First-principles data

formula, space group, case, theory, average electron effective mass [m_e]
HgI4Na2, "I-4, tetragonal", "biaxial ε_∥ = -2%, (001) plane", r2SCAN, 0.55